First-principles data

With transition-state theory on HSE06-D3(BJ)//r²SCAN+rVV10, we obtain for Mo(CO)6 adsorbed on a full inhibitor layer of butyltrihydroxysilane (bound by Si(nBu)(OH)3 + H* → SiC4H11O2* + H2O; 2.8 per nm²) on a-SiO$_2$ (4.1 OH/nm²) (1.45 nm² supercell, gas pressure 10 Pa) (remark: not checked against measurements; one patch of a glass that a learned potential made; the slab has a lower form; with estimated vibrations) a log10 of the equilibrium fractional coverage by the intact molecule, ignoring reactions (250 °C) of -6.5.
With transition-state theory on rev-vdW-DF2//r²SCAN+rVV10, we obtain for (2,4-dimethylpentadienyl)(ethylcyclopentadienyl)ruthenium adsorbed on a full inhibitor layer of acetylacetone (enol) (bound by Hacac → C5H7O2* + ½ H2; 2.5 per nm²) on clean Ru(0001) (1.57 nm² supercell, gas pressure 10 Pa) (remark: not checked against measurements; with estimated vibrations) a log10 of the equilibrium fractional coverage by the intact molecule, ignoring reactions (250 °C) of -7.6.
With transition-state theory on HSE06-D3(BJ)//r²SCAN+rVV10, we obtain for dicarbonyl(cyclopentadienyl)(ethyl)ruthenium adsorbed on a full inhibitor layer of acetic acid (bound by AcOH + NH2* → C2H3O2* + NH3; 4.3 per nm²), less one molecule per cell, on amorphous Si$_3$N$_4$ with 4.3 NH$_2$ and 4.3 NH per 100 Å² of surface (1.16 nm² supercell, gas pressure 10 Pa) (remark: not checked against measurements; one patch of a glass that a learned potential made; the slab has a lower form; with estimated vibrations) a log10 of the equilibrium fractional coverage by the intact molecule, ignoring reactions (250 °C) of -6.6.
Calculations on butylphosphonic acid adsorbed on clean W(110) (1.13 nm² supercell, gas pressure 10 Pa) with transition-state theory on r²SCAN+rVV10 yield a log10 of the equilibrium fractional coverage by the intact molecule, ignoring reactions (250 °C) of 0.0.
Calculations on (dimethylamino)dimethyl(octyl)silane adsorbed on a-Al$_2$O$_3$ (7.2 OH/nm²) (2.22 nm² supercell, gas pressure 10 Pa) with transition-state theory on HSE06-D3(BJ)//r²SCAN+rVV10 (remark: not checked against measurements; crowded by its periodic images; one patch of a glass that a learned potential made; the slab has a lower form) yield a log10 of the equilibrium fractional coverage by the intact molecule, ignoring reactions (250 °C) of -2.7.
Calculations on H2O adsorbed on a full inhibitor layer of methanesulfonic acid (bound by MeSO3H + OH* → CH3SO3* + H2O; 4.2 per nm²) on a-HfO$_2$ (6.7 OH/nm²) (1.19 nm² supercell, gas pressure 10 Pa) with transition-state theory on HSE06-D3(BJ)//r²SCAN+rVV10 (remark: r2SCAN+rVV10 missed its lab check on layers' densities and losses; one patch of a glass that a learned potential made) yield a log10 of the equilibrium fractional coverage by the intact molecule, ignoring reactions (250 °C) of -4.6.